DFT results

Si$_{0.5}$Ge$_{0.5}$(100)-(2×1), with one H on each dimer atom, etch step (*Ge)(*GeH)(*Si)SiH + HF(g) → (*Ge)(*GeH)(*Si)SiF + H2(g) (HF replacing H), at a site where one Si atom starts bonded to H at 1.49, Si at 2.36, Ge at 2.40, Ge at 2.45 Å, 1.22 nm² cell
functional: ωB97M-V//r²SCAN+rVV10
remark: not checked against measurements; one random arrangement of the alloy
adsorption energy before reaction (negative if bound): -0.21 eV
reaction energy from the separated reactants to the separated products: -0.96 eV
E(adsorbed products) − E(separated reactants): -1.02 eV
energy to desorb the gaseous product: 0.06 eV

the gas-phase dissociative electron attachment e⁻ + Zr(NH2)(NMe2) → Zr(NH2)⁻ + NMe2
functional: ωB97M-V//ωB97X-D3(BJ)
remark: not checked against measurements; a ground state's spin is unsure; spin-contaminated
thermochemical threshold E$_{th}$(0 K): 3.28 eV

an adlayer of MoCp on Mo(321), 1.11 nm² cell
functional: rev-vdW-DF2
remark: at best metastable in rev-vdW-DF2; lies above a mixture of thinner and denser layers in rev-vdW-DF2
φ (coverage 5.4 nm⁻²): 4.04 eV
mean atoms-in-molecules (Bader) net charge per adsorbate at 5.4 per square nanometre: -0.13 e

clean (100) surface of TiN, reaction Ru(dmbd)(CO)3 → Ru(CO)3* + dmbd* (Ru(dmbd)(CO)3 = tricarbonyl(2,3-dimethylbutadiene)ruthenium) at a full inhibitor layer of butanethiol (bound by BuSH → C4H9S* + ½ H2; 5.6 per nm²), less one molecule per cell,, 1.78 nm² cell, gas at 10 Pa
functional: transition-state theory on rev-vdW-DF2//r²SCAN+rVV10
remark: not checked against measurements; from a constrained structure, not a true saddle; its electronic state is in doubt; the final products' energy is unknown; the inhibitors move aside, over an unknown barrier; the reference layer relaxed to a lower form; with estimated vibrations
lg(r$_{net}$ / s⁻¹) per site, competing pathways excluded, T = 150 °C: -59.4
lg(r$_{net}$ / s⁻¹) per site, competing pathways excluded, T = 250 °C: -48.7
lg(r$_{net}$ / s⁻¹) per site, competing pathways excluded, T = 350 °C: -41.4

N2H4 adsorbed on Ru(0001) precovered with 1.9 acac per nm², 1.59 nm² cell, acac: acetylacetonate
functional: r²SCAN+rVV10//rev-vdW-DF2
remark: the same calculation in rev-vdW-DF2 missed its lab check on clean surfaces
adsorption energy (negative values indicate binding): -2.50 eV

amorphous InGaZnO4 of low density (4.75 g/cm³), In atom (neighbours O at 2.00, 2.06, 2.09 and 2.13 Å; nearest metal In at 3.26 Å; 2.4 Å from the defect) at an O vacancy (charge +2; the missing O was bonded to 3 In and 1 Ga; nearest metals In at 2.4 Å, In at 2.6 Å, Ga at 2.7 Å, In at 3.0 Å and Zn at 3.6 Å)
functional: LAK on r²SCAN geometries
remark: such values missed their lab check, which had only other elements; a learned potential made the glass; the structure isn't a minimum in HSE06; includes a lasting rearrangement of the glass
indium-115 quadrupolar coupling C_Q: -269 MHz
EFG tensor asymmetry: 0.56

monoclinic HfO$_2$ (P2$_1$/c), F–vacancy complex (FO–VO), charge -2, spin 1/2, on the O site with 4 Hf at a mean 2.20 Å and the O site with 3 Hf at a mean 2.08 Å, about C1 symmetry, nucleus: Hf with 6 O at 2.13 to 2.32 Å, 3.17 Å from the atom with the most spin
functional: DD-PBE0 on HSE06 geometries
Voronoi atomic spin population ρ: 0.181 electrons

c-In$_2$O$_3$, In-site Fe (FeIn), charge +1, spin 2, on the In site with 6 O at a mean 2.19 Å, about C2 symmetry, nucleus: O with 1 Fe at 2.03 Å and 3 In at 2.17 to 2.24 Å, 2.03 Å from the atom with the most spin, mean of 2 alike
functional: r²SCAN on HSE06 geometries
remark: in a test radical the isotropic part was over 25% off the all-electron value
Fermi contact hyperfine coupling a$_{iso}$ of ¹⁷O: -4.40 MHz
¹⁷O anisotropic HFCC A$_{aniso}$ (A∥ = A$_{iso}$ + 2A_aniso): 0.37 MHz

gaseous GeCpMe3, name: (cyclopentadienyl)trimethylgermane
functional: B2GP-PLYP-D3(BJ)//ωB97X-D3(BJ)
remark: not checked against measurements; the ion is at best metastable
adiabatic electron affinity for forming the anion as weakly bound fragments: -0.56 eV
vertical electron detachment energy of the weakly bound anionic fragment complex: 1.95 eV

gas-phase reaction Hf(CH3O)3Cp + Si(O)(OSiH3)2 → Hf(OSi(OSiH3)2(cyclo[CHCHCHCHCH]))(CH3O)3, second reactant: a molecular model of a silanone, which is an Si=O; surface modeled: silica
functional: ωB97X-D3(BJ)
q$_{Hirshfeld}$(Hf) in the product: 0.84 e
q(Si) at the reaction center of the product molecule (Hirshfeld): 0.55 e

neutral Be atom interacting with a neutral La atom in vacuum, lowest electronic state found, classical scattering by the repulsive part of the potential, by centre-of-mass energy
functional: scalar-relativistic Hartree-Fock
remark: not checked against measurements
momentum-transfer cross section at 100 eV: 2.84 Å²
momentum-transfer cross section at 300 eV: 1.48 Å²
momentum-transfer cross section at 1000 eV: 0.646 Å²
momentum-transfer cross section at 3000 eV: 0.263 Å²

AlN, Zn–H complex ($\mathrm{Zn_{Al}}$–$\mathrm{H_{i}}$), in its lowest form at each charge
functional: HSE06 hybrid DFT
remark: the pair may not be bound; not checked against measurements
lowest principal value of the defect elastic dipole, q = -2, Fermi energy at the valence-band maximum (expansion positive): 2.3 eV
median eigenvalue of P$_{ij}$ for q = -2 and E$_F$ = E$_v$ (positive = lattice expansion): 16.8 eV
maximum principal elastic dipole, charge -2, E$_F$ − E$_{VBM}$ = 0 (positive for expansion): 17.0 eV

pristine C54-TiSi$_2$(001), full inhibitor layer of trimethoxy(propyl)silane (bound by Si(nPr)(OMe)3 → SiC5H13O2* + CH3O*), 1.57 nm² cell, 1.3 molecules per nm²
functional: r²SCAN+rVV10
remark: sensitive to the site; the slab has a lower form
mean length of the Si-Si bonds to the surface: 2.30 Å
mean O-Ti bond length to the surface: 2.22 angstrom
mean Bader charge of the largest adsorbed fragment of a molecule: -0.63 e
Δμ per cell vs. the uninhibited surface (positive for positive end outward): 0.95 e Å

a-Si$_4$O$_5$N$_2$, one Ar atom, at one cell's bottleneck, in a ring of 6 Si, 3 N and 3 O atoms, centred 2.01 Å from the nearest atom of the undisturbed glass, closest contact Ar to O 2.62 Å
functional: transition-state theory on r²SCAN+rVV10
remark: not checked against measurements; a learned potential made the glass; uncertain by an order of magnitude or more; a real film may be far more permeable
log₁₀[P/(mol m⁻¹ s⁻¹ Pa⁻¹)] (that cell, dilute gas, 25 °C): -43.4
log₁₀[P/(mol m⁻¹ s⁻¹ Pa⁻¹)] (that cell, dilute gas, 200 °C): -32.5
log₁₀[P/(mol m⁻¹ s⁻¹ Pa⁻¹)] (that cell, dilute gas, 400 °C): -27.0
log₁₀[P/(mol m⁻¹ s⁻¹ Pa⁻¹)] (that cell, dilute gas, 900 °C): -21.4

Al(CH$_3$CH(CH$_2$)CH$_3$)3 on Al-terminated Al$_3$Ti(110)
functional: rev-vdW-DF2
shortest Al-Al bond length at the adsorbate/surface interface: 2.68 angstrom
minimum adsorbate–surface C–Al distance: 2.31 angstrom
longest Al-C bond length in the adsorbate: 2.17 angstrom
largest C-C bond length inside the adsorbate: 1.54 angstrom

interstitial F at the asymmetric 52.2° grain boundary (3 -4 0)/(2 -11 10) (Σ75) in fcc Cu, site ranked 9 of 62 from the most stable by a learned potential, 1.04 solute atoms per nm²
functional: r²SCAN + Landauer transport
remark: this method missed its lab check on pure metals' clean boundaries
additional specific resistance due to the solute: 0.091 fΩ m²
Sharvin-corrected specific resistance: 0.286 fΩ m²
electron reflection coefficient R (mean): 25.1 %
Landauer conductance divided by cross-sectional area: 0.8752 ×10¹⁵ S/m²

(0001)-oriented wurtzite Al$_{0.67}$Sc$_{0.33}$N between shorted (111)-oriented aluminum electrodes, 8 cation planes thick, ordered alloy with zigzag chains of the rarer cation, fcc Al strained to fit the film, abrupt single-domain model, with 2/3 N added for each outermost cation at its top interface, polarized away from the top interface
functional: r²SCAN+rVV10
remark: not checked against measurements
bulk-averaged out-of-plane polar cation–anion offset Δz$_{bulk}$: 0.50 angstrom

amorphous Si$_2$N$_2$O with 1.7 × 10¹⁴ NH$_2$/cm², 3.4 × 10¹⁴ OH/cm² and 3.4 × 10¹⁴ NH/cm², etch step (*NH)(*O)SiF2 + H2O(g) → (*O)SiF2(OH) + *NH2 (H2O breaking the Si-N back bond; once the site has reacted with 1 HF), at the Si that starts bonded to F at 1.58, F at 1.60, O at 1.62 and N at 1.68 Å, whose 1.68 Å bond breaks, 1.18 nm² cell
functional: r²SCAN+rVV10
remark: not checked against measurements; one patch of a glass that a learned potential made; one site of one small amorphous model; the surface is metastable, as it has a lower form
reactant adsorption energy (negative if bound): -0.63 eV
ΔE$_{rxn}$ (separated reactants → product, best site found): 0.55 eV

CuCl$_2$(001), reaction Cu(NH3)* + 2 Cl* → Cu vacancy + CuCl2(NH3)(g) at a top Cu atom (originally bonded to 4 Cl), 1.67 nm² cell
functional: r²SCAN+rVV10
remark: not checked against measurements; a lower magnetic state may exist
etch product desorption energy: 2.41 eV

the aqueous cleavage of the Zr-N bond of Zr(OH)3-NHZr(OH)3 (a cluster model of the oxidised surface of a nitride of Zr) by F⁻, 3 further explicit waters, etchant at 1 mol/L, a path on which the metal first binds the new group
functional: PBE0-D3(BJ)/SMD//B3LYP-D4
remark: this method missed its lab check; the metal has fewer neighbors than in many solids, so may react far more easily than its film; the metal may hold too few waters; ωB97M-V's barriers on metals are below measured ones; forms with a further bridge, which can be much lower, were left out
Gibbs free energy barrier at 25 °C (largest rise from the reactants or any preceding minimum): 50.3 kJ mol⁻¹
lg(k/s⁻¹) per bond from Eyring theory at 25 °C and c(etchant) = 1 mol/L: 4.0

gaseous SbH2(NCO)
functional: PBE0-D3(BJ)
molecular dipole moment: 3.24 D
E$_{HOMO}$: -7.66 eV
calculated HOMO-LUMO separation: 6.11 eV
zero-point vibrational energy: 70.3 kJ mol⁻¹
S⦵(298 K): 319 J/(mol K)
harmonic frequency of the strongest IR band: 2343 1/cm

CH$_3$NCCH$_2$* → CH$_3$NC* + CH$_2$* on Si-terminated RhSi(011) (MnP type, lattice parameters b < a < c)
functional: r²SCAN+rVV10//rev-vdW-DF2
remark: the same calculation in rev-vdW-DF2 missed its lab check
activation barrier relative to the adsorbed reactant: 1.51 eV
E$_{TS}$ relative to the gas-phase reactant: -1.04 eV

amorphous indium gallium zinc oxide with an atomic ratio of In:Ga:Zn = 5:1:6, O atom (bonded to 1 In, 1 Ga and 1 Zn; 3.42 Å from the defect) at interstitial H (charge +1; as a hydroxyl; nearest metals Zn at 2.3 Å, In at 2.4 Å, In at 2.5 Å, Zn at 2.6 Å and In at 3.0 Å)
functional: r2SCAN meta-GGA
remark: such values missed their lab check; a learned potential made the glass
C_Q(¹⁷O): 4.97 MHz
EFG tensor asymmetry: 0.29

neutral Sn atom interacting with a neutral W atom in vacuum, lowest electronic state found
functional: scalar-relativistic r²SCAN
ΔE from the lowest to the next-lowest electronic configuration found at R = 1.6 Å: 0.01 eV
ΔE from the lowest to the next-lowest electronic configuration found at R = 1.8 Å: 0.92 eV
ΔE from the lowest to the next-lowest electronic configuration found at R = 2 Å: 0.43 eV
ΔE from the lowest to the next-lowest electronic configuration found at R = 2.2 Å: 0.04 eV
ΔE from the lowest to the next-lowest electronic configuration found at R = 2.4 Å: 0.37 eV

Mg-Ta co-doped m-ZrO$_2$ (P21/c), 3.12 cat% Mg and 6.25 cat% Ta, stress-free, one quasi-random Zr29Ta2MgO64 cell
functional: r²SCAN+rVV10
effective coordination number of Ta: 6.7
mean Ta bond length: 2.047 angstrom
effective coordination number of Zr: 6.7
mean Zr bond length: 2.139 angstrom
effective coordination number of Mg: 6.3
mean Mg bond length: 2.164 angstrom

SiCl$_3$N(CH$_3$)$_2$ on the Mo/Si-terminated (110) surface of tetragonal MoSi$_2$
functional: optB88-vdW//rev-vdW-DF2
remark: the same calculation in rev-vdW-DF2 missed its lab check on binding energies
adsorption free energy in the harmonic approximation at 200 °C and 10 Pa: -0.32 eV
adsorption free energy in the harmonic approximation at 300 °C and 10 Pa: -0.03 eV
adsorption free energy in the harmonic approximation at 400 °C and 10 Pa: 0.25 eV

adsorbed HCl on Si-terminated tetragonal WSi$_2$(112)
functional: rev-vdW-DF2
remark: this method missed its lab check
adsorption energy (negative values indicate binding): -0.27 eV

gas-phase reaction V(NHtBu)4 → V(NH2)(NHtBu)3 + Me2C=CH2
functional: r²SCAN-D4//PBE0-D3(BJ)
remark: not checked against measurements
molar enthalpy of reaction, Δ_rH_m, at 298 K: 74.4 kJ mol⁻¹

ligand-exchange pathway from Ni(CH2CHCH2)2 + AlCl3 to Ni(CH2CHCH2)Cl + Al(CH2CHCH2)Cl2 in the gas phase
functional: ωB97M-V//ωB97X-D3(BJ)
Eckart tunnelling factor κ at 100 °C for the highest TS: 1
Eckart tunnelling factor κ at 200 °C for the highest TS: 1
Eckart tunnelling factor κ at 300 °C for the highest TS: 1
Eckart tunnelling factor κ at 400 °C for the highest TS: 1

4H-SiC (P63mc), Co on Si's site, 4H polytype, hexagonal (h) Si site, charge -2, 3 unpaired electrons, no free-carrier scattering, 1e20 defects/cm³
functional: PBEsol (partly with r²SCAN force constants) + T-matrix and Boltzmann transport
remark: the same calculation in r2SCAN missed its lab check on dopants that give free carriers; the defect's scattering is probably a little low; leaves out scattering by the defect's spin or reorientation; from a small supercell, whose images affect the defect strongly
lattice thermal conductivity perpendicular to the c axis at 300 K: 206 W/(m K)
lattice contribution to the thermal conductivity in the c direction at 300 K: 185 W/(m K)

CuAu-ordered Ga$_{0.5}$Al$_{0.5}$As (P$\bar{4}$m2), Ta at an interstitial site ($\mathrm{Ta_{i}}$), an ordered alloy
functional: r²SCAN with HSE06 band edges
remark: a lower state may be missing; spin-orbit coupling matters here, and is left out; less sure for a partly filled d or f shell; a charge may not be stable
(0/−1) acceptor level above the valence band: 1.81 eV
(0/−1) acceptor level below the conduction band: 0.04 eV

CoCl$_2$···H pre-reaction complex for gas-phase abstraction leading to CoCl + HCl, triplet
functional: r²SCAN-D4//ωB97X-D3(BJ)
remark: not checked against measurements
enthalpy relative to the separated reactants at 298 K: -155.5 kJ mol⁻¹